Computed values

Zr4Se3Te5, nanosheet | r²SCAN+rVV10 | electron affinity 4.94 eV
monoclinic Al3Ga2P2As3 in Cm | GFN1-xTB (tight binding) | volume 22.2 Å³ per atom
monoclinic AgTiTe2 in Cm | PBEsol+DMFT | calculated band gap 0.00 eV
monoclinic BaTa2Se2S4 in Cm, pressure: 1 GPa | MS-B86bl | calculated band gap 1.13 eV
MgLa2CoC in P4/mmm, at 2 GPa | r2SCAN | density of states within about 0.2 eV of the Fermi level 0.669 states/eV per atom
triclinic Pt2Ni2AgRu3 in P1 | r2SCAN (remark: doubtful) | energy relative to the I4mm order -44.87 meV/atom
trigonal Ca2OF2 in P-3m1 | AFQMC | cohesive energy 5.361 eV/atom
MgGe12, sheet | PBEsol | calculated band gap 0.00 eV
tetragonal Al4Co5 in I4/mmm | r2SCAN | magnetic moment 0.74 μB per atom
cubic NiAlSn in F-43m | MACE-MPA-0 (machine-learned potential) | shear modulus (Hill average) 48.52 GPa | Young's modulus (Hill average) 125.0 GPa | elastic constant C11 163.0 GPa | elastic constant C12 65.67 GPa | elastic constant C44 48.43 GPa | Poisson's ratio (Hill average) 0.288
cubic BaLa2O4 in Fd-3m | MACE-MPA-0 (machine-learned potential) | formation energy -3.34 eV per atom
monoclinic Mg2Cd3ZnO6 in P2/m, uniaxial ε_[010] = -1.5%, ε_⊥ = 0 | PBEsol (remark: doubtful: the gap is so narrow that the bands may be inverted) | hole mass (harmonic mean over directions) 0.751 m_e
tetragonal Ba4ZnO5 in I4 | rigid-ion Morse (force field) (remark: doubtful: it relaxed to a cell whose proportions differ from the given one's by over 8%) | lowest optical phonon at the zone centre (negative if imaginary) -108.3 cm⁻¹
orthorhombic IrCoRhAl4 in Amm2, biaxial ε_∥ = +1%, (001) plane | r²SCAN+rVV10 | volume 14.2 Å³ per atom
HfMgTi2P2 in I4mm | LDA (remark: doubtful: it includes the strain energy of another functional's geometry) | formation energy -0.89 eV per atom
hexagonal RbLiWO4 in P6_3 | HSE06 (remark: doubtful: the cell is unstable against strain in DFT) | elastic constant C11 37.16 GPa | elastic constant C12 12.92 GPa | elastic constant C13 12.19 GPa | elastic constant C33 52.85 GPa | elastic constant C44 -15.30 GPa
rhombohedral KScTe2 in R-3m | PBEsol | volume 31.2 Å³ per atom
monoclinic Mn3IrRhSe8 in Cm, pressure: 2 GPa | PBEsol+DMFT (remark: not the ground state) | largest lasting moment of a d shell in the paramagnet 3.919 μB | largest instantaneous moment of a d shell 4.028 μB
FeAlPb in I4mm | PBEsol (remark: doubtful: two programs disagree under PBEsol) | density of states within about 0.2 eV of the Fermi level 1.000 states/eV per atom | mean Fermi velocity 2.521 10⁵ m/s | spin polarisation near the Fermi level -32.90 % | shear modulus (Hill average) 21.45 GPa | Young's modulus (Hill average) 53.03 GPa | elastic constant C11 88.01 GPa
hexagonal SrAgAl in P-62m | r2SCAN | density of states within about 0.2 eV of the Fermi level 0.515 states/eV per atom | shear modulus (Hill average) 22.35 GPa | Young's modulus (Hill average) 57.43 GPa | elastic constant C11 60.88 GPa | elastic constant C12 30.75 GPa | elastic constant C13 32.96 GPa
orthorhombic Li8ZrSnO8 in Amm2 | r2SCAN | electron effective mass 0.72 electron masses
K2Cd2STeSe in Cm, +0.75% biaxial strain in the (001) plane | HSE06 | lattice constant a 14.83 Å | lattice constant b 4.499 Å | lattice constant c 8.117 Å | density 3.952 g/cm³ | mean distance to the nearest neighbour 2.771 Å | shortest distance from Se to its first shell of neighbours 2.723 Å
W3MoGe2Si6 in Pm | LDA | calculated band gap 0.00 eV
cubic SrO2 in Pa-3 | r²SCAN+D4 | formation energy -2.07 eV per atom; vs experiment: SrO2 (I4/mmm): formation enthalpy -641.42 kJ/mol (298 K)